{"formula": "hydroxylated α-cristobalite SiO2(101) (single silanols, 4.9 OH/nm²)", "case": "gain peak (mostly the antisymmetric O-C stretch of CH bonded to two O) in the infrared difference spectrum (after less before, reacting groups only, field normal to the surface, 20 cm-1 line width) of the step O-Ru(C5H5)* + HCOOH → O-Ru(O2CH)* + CpH (earlier: RuCp2 binds at O-H and loses Cp as CpH), 1.6 nm² cell", "xc": "r²SCAN+rVV10", "remark": "not checked against measurements; the product may have lower forms", "infrared intensity gained (per cell, as that of one line of the same height) [km/mol]": 1.5}
{"formula": "AlN(10-10) slab with a single H adsorbed on every top-layer N and a single NH2 on every top-layer Al", "case": "gain peak (mostly the scissor of NH2 bonded to Al; the lower in wavenumber of 2 such) in the infrared difference spectrum (after less before, reacting groups only, field normal to the surface, 20 cm-1 line width) of the step N-H* + N-Hf(NH2)3* → (N)2Hf(NH2)2* + NH3 (earlier: HfCl4 binds at N-H and loses Cl as HCl, then NH3 replaces the grafted group's Cl with NH2, releasing HCl (three times)), 0.9 nm² cell", "xc": "r²SCAN+rVV10", "remark": "not checked against measurements; the product may have lower forms", "infrared intensity gained (per cell, as that of one line of the same height) [km/mol]": 44}